First-principles data

gas-phase reaction Al(CH3CH2CH2CH2)(CH3)2 → Al(CH3)2 + CH3CH2CH2CH2
functional: RPBE//PBE0-D3(BJ)
remark: not checked against measurements
enthalpy of reaction at 298 K: 267.6 kJ/mol

gas-phase reaction BH2(SiH3) → BH + SiH4
functional: ωB97M(2)//PBE0-D3(BJ)
remark: not checked against measurements
enthalpy of reaction at 298 K: 323.1 kJ/mol

B at the coincidence interface of Rh(111) with N-terminated WC-type TaN(0001), one solute atom per 1.00 nm², matched at 16:13 surface cells, rotated by 13.9°, TaN strained by 1.5% and 1.5%
functional: r2SCAN meta-GGA
remark: this method missed its lab check; an idealized interface, with no sites tried inside the TaN; the host has moments that may be an artifact; the fracture surfaces are metastable
Rice-Wang embrittlement energy per solute atom, signed negative for embrittlers and positive for cohesion enhancers, solute ending up on the Rh fracture surface: -0.08 eV
areal change in interface separation energy caused by the solute, solute left on the Rh surface: -0.01 J/m²

lithium–scandium neutral-atom pair in isolation, lowest-energy electronic solution found, head-on encounter, energy as ECM
functional: scalar-relativistic MP2
remark: not checked against measurements
minimum interatomic separation R_min in a collision at 1000 eV: 0.2513 Å
minimum interatomic separation R_min in a collision at 3000 eV: 0.1353 Å

O-site vacancy in amorphous quaternary In–Ga–Zn–O, In:Ga:Zn = 5:1:6, 162-atom cell, configuration 7
functional: HSE06 (relaxed in HSE06) + transition-state theory with r²SCAN prefactors
remark: a learned potential made the glass; not checked against measurements; the highest saddle's energy is only estimated; corrected for the glass's own relaxation
Arrhenius activation energy of the defect diffusivity (q = +2, 100–400 °C): 1.30 eV
log₁₀(D₀ / cm² s⁻¹) for charge state +2, 100–400 °C: -1.5

gaseous Ge(NH2)2⁺, doublet, cation of: diamidogermanium
functional: ωB97X-D3(BJ)
zero-point energy: 1.395 eV
minimum harmonic frequency ω_min: 170 cm-1
highest harmonic frequency: 3647 cm-1

Ga on Sn's site in free-standing monolayer 1T-SnS2
functional: HSE06 hybrid DFT
remark: one charge is never the lowest in HSE06 (negative U); such values missed their lab check
donor level (+/0) above Ev: 1.49 eV
donor level (+/0) below Ec: 1.03 eV
(+1/0) charge transition level relative to the vacuum level: -5.95 eV
acceptor level (0/-) above Ev: 0.78 eV
acceptor level (0/-) below Ec: 1.74 eV
(0/-1) charge transition level relative to the vacuum level: -6.66 eV

zinc-blende SiC, point defect B_Si, 3C polytype, charge 0, spin 1/2, about C3v symmetry, nucleus: Si with 4 C at 1.86 to 1.90 Å, 1.86 Å from the atom with the most spin, mean of 3 alike
functional: HSE06 hybrid DFT
remark: the isotropic part lacks core polarization
²⁹Si a_iso: 26.8 MHz
axial component b of the ²⁹Si hyperfine tensor (A∥ = a + 2b): 0.68 MHz

reaction Mo((CH3)3CN)2(N(CH3)2)2(g) + 6 N2H4(g) → Mo(s) + 12 HCN(g) + 21 H2(g) + 2 N2(g)
functional: ωB97M(2) with measured sublimation enthalpies
remark: the same calculation in ωB97M-V missed its lab check
reaction enthalpy ΔH at T = 298 K: 12.36 eV

antipolar orthorhombic (Pbca) Hf0.5Zr0.5O2 with Gd on 3.12% of the cation sites and F on 1.56% of the anion sites, stress-free, one quasi-random Zr16Hf15GdO63F cell
functional: DFT (PBEsol)
remark: not checked against measurements
shortest edge length of the pseudo-cubic unit cell: 5.020 Å
pseudocubic lattice parameter bpc, with apc ≤ bpc ≤ cpc: 5.075 Å
length of the longest pseudocubic cell edge: 5.243 Å

non-crystalline SiCN hydrogenated to 39 at.% H (cell formula Si36N22C28H54), reaction Si-N + HF → Si-F + H-N of one molecule with one Si-N bond, at one 1.77 Å bond picked for a low transition state, with the attacked Si bonded to 1 H and 3 N, and the leaving N to 1 H and 2 Si at angles of 114° and 126° to the bond
functional: rev-vdW-DF2 on r²SCAN+rVV10 geometries
remark: the same calculation in r2SCAN+rVV10 missed its lab check on reaction energies; the glass is a bond-switching model
reaction energy ΔE referenced to the isolated molecule and the bare glass, negative if favorable: -0.90 eV

amorphous multicomponent oxide with In, Ga and Zn cations in a mole ratio of 2:1:1, O atom (bonded to 2 In and 2 Zn at 2.00 to 2.19 Å), quenched structure 4, no defects
functional: LAK on r²SCAN geometries
remark: such values missed their lab check; a learned potential made the glass
oxygen-17 quadrupolar coupling C_Q: 2.90 MHz

gaseous Y(SMe)3, name: tris(methanethiolato)yttrium
functional: ωB97M-V//ωB97X-D3(BJ)
Y 5s character of the added electron's orbital in the geometry-optimised anion: 38 %
Y 4d character of the added electron's orbital in the geometry-optimised anion: 35 %
excess-electron MO fraction outside the free atoms' occupied AO shells (optimized anion): 22 %
root-mean-square (RMS) radius of the orbital occupied by the extra electron in the geometry-optimized anion: 2.3 Å

hydroxylated monoclinic HfO2(-111), with 2.3 terminal OH and 2.3 bridging OH per nm², Zr atom (in C6H18N3Zr; bonded to 3 N, and to 2 O of the surface) of the adsorbed product of the step O-H* + Zr(NMe2)4 → O-Zr(NMe2)3* + HNMe2, coverage 0.76 per nm²
functional: r²SCAN+rVV10
remark: the product may have lower forms
shortest Zr–N bond length: 2.08 Å
length of the longest zirconium–nitrogen bond: 2.22 Å
length of the shortest bond from zirconium to surface oxygen: 1.93 Å
max. Zr-O bond length (adsorbate-substrate): 2.22 Å
height h above the top non-H atom of the adsorbate-free slab: 0.9 Å

strontium- and zirconium-codoped wurtzite GaN, with 8.33% and 8.33% of cation sites occupied, respectively, σ = 0, Ga40Sr4Zr4N48 SQS (one configuration), homogeneous P reversal, wurtzite → h-BN-like → inverted wurtzite
functional: HSE06 on r²SCAN+rVV10 geometries
remark: not checked against measurements
energy barrier for polarization reversal: 385.9 meV per formula unit

CsCl-type YTl (Pm-3m), r2SCAN structure
functional: r²SCAN + Boltzmann transport with a constant mean free path
remark: this method missed its lab check; the bands' parts of the mean Hall coefficient nearly cancel, so unequal scattering could change even its sign
ordinary Hall coefficient for ωcτ ≪ 1 at 295 K (RH < 0 for electrons): -2.17 ×10⁻¹⁰ m³/C

NiSi (Pnma, No. 62), point defect Li_Ni
functional: optB86b-vdW on r²SCAN geometries
remark: not checked against measurements
solution energy of Li relative to bulk Li and bulk Ni: 1.62 eV

amorphous InGaZnO4 (cooled at 3 K/ps), O atom (bonded to 4 Zn at 1.89 to 2.10 Å), defect-free, quenched sample 5
functional: LAK on r²SCAN geometries
remark: such values missed their lab check; a learned potential made the glass
oxygen-17 quadrupolar coupling C_Q: -1.67 MHz

rutile GeO2 (P42/mnm), interstitial F
functional: DD-RSH-CAM
remark: the guest may have taken a host atom's site; this charge state isn't settled
F–Ge nearest-neighbour bond length for charge +3: 1.99 Å
F–Ge nearest-neighbour bond length for charge +2: 2.00 Å

the reaction SiCl3CH3* → SiCl2CH3* + Cl* on Ni(111)
functional: RPBE//rev-vdW-DF2
remark: not checked against measurements
reaction energy relative to isolated adsorbed species, without coadsorbate interactions: -0.70 eV

2Ga+1Al-backed N dangling-bond trap near SiO2 on polar-face Al0.25Ga0.75N, 0.8 Å into the Al0.25Ga0.75N from interface 2, the N face, (000-1), of Al0.25Ga0.75N against SiO2, total charge 0, reaction: N• + H2 → N-H + H
functional: HISS
remark: one path at one site in one model; not checked against measurements
reverse energy barrier: 0.77 eV

organosilicate glass (SiCOH) with one methyl group to three Si (modelled as Si30C10O55H30), reaction Si-O + HCl → Si-Cl + H-O of one molecule with one Si-O bond, at one 1.63 Å bond picked for a low product, with the attacked Si bonded to 3 O and 1 C, and the leaving O to 2 Si at an angle of 151° to the bond, before the molecule comes
functional: r²SCAN+rVV10
remark: the glass is a bond-switching model
Bader effective charge of the Si being attacked: 3.15 e
net Bader charge on the departing O: -1.65 e

the hcp Ru(0001) / P-3m1 Pt2Al3(11-20) junction, listed from the bottom up, matched at 12:2 surface cells, strained by up to 2.1%, close-packed rows parallel
functional: PBEsol + SOC + Landauer transport
remark: the same calculation in r2SCAN missed its lab check on sharp joins of pure metals; an idealized interface
resistance-area product: 2.43 fΩ m²
1 − T̄ for electrons incident from the lower Ru (T̄ = mean transmission probability): 83.9 %
mean interface reflection probability for electrons from the upper Pt2Al3: 44.7 %
Landauer–Büttiker conductance per unit area: 0.2648 ×10¹⁵ S/m²

formation of Ti(CH3CH(CH2)CH3)(CH3)Cl2* and Al(CH3CH(CH2)CH3)2Cl* from Ti(CH3)Cl2* and Al(CH3CH(CH2)CH3)3Cl* on the Al-terminated (110) facet of Al3Ti
functional: harmonic transition-state theory on optB88-vdW//rev-vdW-DF2
remark: the same calculation in rev-vdW-DF2 missed its lab check on barriers
log10 of the site-normalized forward rate constant in s⁻¹ at unit coverages, 200 °C: 0.9
log10 of the site-normalized forward rate constant in s⁻¹ at unit coverages, 300 °C: 2.8
log10 of the site-normalized forward rate constant in s⁻¹ at unit coverages, 400 °C: 4.0
log10 of the reverse rate constant in s⁻¹ at 300 °C, per site at unit coverages: 0.2

clean Cu(111) surface, surface Cu atom (bonded to 9 Cu, and to Mo of the adsorbate; level with the adsorbate-free surface's top heavy atom; one of 2 alike) beside the adsorbed product of the step Mo(CO)6 → Mo(CO)5* + CO*, at a coverage of 1.14/nm²
functional: PBEsol ΔSCF on r²SCAN+rVV10 geometries
remark: its lab check passed, but had no case like this; the product may have lower forms
Cu 2p3/2 XPS peak position on a Fermi-referenced binding-energy scale calibrated with one measured line: 932.73 eV
Cu 2p3/2 core-level shift with respect to the substrate line: -0.08 eV

pristine monoclinic ZrO2(-111), surface Zr atom (bonded to 6 O, and to F of the adsorbate; 1.3 Å below the adsorbate-free surface's top heavy atom; one of 2 alike) beside reacted SiF4 (split into F3Si (on O and Zr) and F (on Zr)), at a coverage of 0.75/nm²
functional: r²SCAN+rVV10
remark: other products may be lower
shortest Zr–O bond length: 2.04 Å
length of the longest zirconium–oxygen bond: 2.26 Å
substrate–adsorbate bond distance d(Zr–F): 2.08 Å

bixbyite In2O3, nearest-neighbor N_O–Si_In pair, charge +3, spin 1/2, on the In site with 6 O at a mean 2.19 Å, about C1 symmetry, nucleus: In with 5 O at 2.09 to 2.31 Å, 3.56 Å from the atom with the most spin
functional: HSE06 hybrid DFT
remark: the isotropic part lacks core polarization
smallest-magnitude principal value of the ¹¹⁵In hyperfine tensor: -16.3 MHz
principal ¹¹⁵In hyperfine coupling constant of intermediate magnitude: -16.4 MHz
largest-magnitude principal component of the indium-115 hyperfine interaction: -16.8 MHz

Co (P6_3/mmc, No. 194), freestanding 2.97-nm-thick (0001)-oriented thin film, 15 ML, T = 300 K, I ∥ [11-20]
functional: RPBE on rescaled PBEsol geometries
remark: not checked against measurements
ballistic conductance per unit width at E − EF = -0.2 eV: 40.5 G₀/nm
ballistic conductance per unit width at E − EF = -0.1 eV: 41.0 G₀/nm
ballistic conductance per unit width at E − EF = +0.1 eV: 43.3 G₀/nm
ballistic conductance per unit width at E − EF = +0.2 eV: 45.6 G₀/nm

beta-Ga2O3 (C2/m), vacancy of Ga, charge -2, spin 1/2, on the Ga site with 4 O at a mean 1.84 Å, about Cs symmetry, nucleus: Ga with 6 O at 1.91 to 2.11 Å, 1.98 Å from the atom with the most spin, mean of 2 alike
functional: PBEsol on HSE06 geometries
remark: the state is in doubt; the isotropic part lacks core polarization
isotropic hf interaction constant a of ⁶⁹Ga: -90.9 MHz
b(⁶⁹Ga) (axial hf term, A∥ = a + 2b): -0.35 MHz

butanal adsorbed on Si(100)-(2×1), with one H on each dimer atom, coverage 0.85 per nm², intact
functional: r²SCAN+rVV10
remark: not checked against measurements; at best metastable, as a reacted form is lower in r2SCAN+rVV10
adsorption energy (negative if bound): -0.35 eV

dimerized Si0.5Ge0.5(100)-(2×1) with all dimer atoms singly capped by hydrogen, etch step (*GeH)(*Si)2SiH + H2O(g) → (*Si)2SiH(OH) + *GeH2 (H2O breaking the Si-Ge dimer bond), reactant geometry at Si: r(Si–H) = 1.49, r(Si–Si) = 2.35 and 2.36, r(Si–Ge) = 2.46 Å, scissile bond 2.46 Å, A_cell = 1.22 nm²
functional: r²SCAN+rVV10
remark: its k-points omit Γ, so the gap may be too wide; one random arrangement of the alloy
highest occupied level of the slab relative to the vacuum level before reaction: -5.06 eV
E_LUMO (slab, before reaction, vs. vacuum): -3.38 eV

HfI4 on unpassivated RuAl(110), molecular adsorbate, areal density 1.00 nm⁻²
functional: r²SCAN+rVV10
remark: partly dissociated, with a bond stretched by over 18%
substrate deformation energy E_def,sub: 0.41 eV
molecular deformation energy on adsorption: 4.59 eV
interaction energy (E_int) of the distorted fragments, adsorbate and surface: -10.22 eV
non-local van der Waals contribution to the adsorption energy: -1.13 eV
change in zero-point vibrational energy on adsorption: 0.00 eV
harmonic wavenumber of the highest-frequency adsorbate mode: 226 cm-1